{"compound": "Ba1 O3 Ta1", "space_group": "Pm-3m", "system": "under biaxial strain of -3% in the (001) plane", "method": "GGA-PBE", "density of states N(E) averaged over approximately EF ± 0.2 eV [states/eV per atom]": 0.220}
{"compound": "C5 Ta3 W2", "space_group": "R-3m", "method": "LDA", "density of states N(E) averaged over approximately EF ± 0.2 eV [states/eV per atom]": 0.323}
{"compound": "C1 Ge3", "space_group": "P-4m2", "system": "+2.4% equibiaxial strain in (110), other strain components zero", "method": "GGA-PBE", "density of states N(E) averaged over approximately EF ± 0.2 eV [states/eV per atom]": 0.093}
{"compound": "dihafnium sulfide", "space_group": "P63/mmc", "system": "8 GPa", "method": "GGA-PBEsol", "remark": "doubtful: the average over energy may be far from the value at the Fermi level itself, and can even change the other way", "density of states N(E) averaged over approximately EF ± 0.2 eV [states/eV per atom]": 0.406}
{"compound": "Ti2SiGe", "space_group": "P2/m", "method": "r²SCAN", "density of states N(E) averaged over approximately EF ± 0.2 eV [states/eV per atom]": 0.498, "avg. Fermi velocity vF [10⁵ m/s]": 3.717}
{"compound": "Na1 Zn2", "space_group": "Fd-3m", "system": "2.5 GPa", "method": "GGA-PBE", "remark": "doubtful", "density of states N(E) averaged over approximately EF ± 0.2 eV [states/eV per atom]": 0.300}
{"compound": "Fe1 Nb1 S4", "space_group": "P-6m2", "system": "under biaxial strain of +1.5% in the (0001) plane", "method": "vdW-DF2", "density of states N(E) averaged over approximately EF ± 0.2 eV [states/eV per atom]": 0.723, "spin polarisation in the vicinity of the Fermi level [%]": -21.88, "maximum atom-resolved spin moment [μ_B]": 1.682}
{"compound": "Ga2Al2N3As", "space_group": "Pm", "system": "-1% uniaxial strain along [100]", "method": "GGA-PBE", "density of states N(E) averaged over approximately EF ± 0.2 eV [states/eV per atom]": 0.046}
{"compound": "manganese nickel nitride", "space_group": "P4/mmm", "system": "ε_[110] = -0.5%, uniaxial", "method": "GGA-PBE", "density of states N(E) averaged over approximately EF ± 0.2 eV [states/eV per atom]": 0.859, "spin polarisation in the vicinity of the Fermi level [%]": 55.11, "maximum atom-resolved spin moment [μ_B]": 3.399}
{"compound": "Ti1 W1", "space_group": "Pm-3m", "method": "RPBE", "density of states N(E) averaged over approximately EF ± 0.2 eV [states/eV per atom]": 1.725, "avg. Fermi velocity vF [10⁵ m/s]": 4.333}
{"compound": "titanium monosilicide", "space_group": "Cmmm", "system": "under biaxial strain of -1.5% in the (001) plane", "method": "LDA", "density of states N(E) averaged over approximately EF ± 0.2 eV [states/eV per atom]": 0.498, "energy difference ΔE with respect to the unstrained lattice [meV/atom]": 4.315, "mean in-plane normal stress in the tension-positive convention [GPa]": -3.527}
{"compound": "Ge4 Ir1 Pd2 Pt1", "space_group": "Pm", "method": "GGA-PBEsol", "density of states N(E) averaged over approximately EF ± 0.2 eV [states/eV per atom]": 0.288}